* TaGa2O4 (Imma, orthorhombic): CHGNet 0.3.0 (machine-learned potential) (remark: doubtful: it relaxed to a cell whose proportions differ from the given one's by over 8%; without LO-TO splitting) highest zone-center phonon frequency 611 cm-1
* Ga4Al3N2As5 (R3m, rhombohedral): PET-OMAD-S (machine-learned potential) (remark: without LO-TO splitting) highest zone-center phonon frequency 704 cm-1
* Fe3In2B2 (Cmmm): MACE-MPA-0 (machine-learned potential) (remark: without LO-TO splitting) highest zone-center phonon frequency 876 cm-1
* C6H2Cl2O4 (P21/c, monoclinic): r2SCAN+D3(BJ) (remark: without LO-TO splitting) highest zone-center phonon frequency 3291 cm-1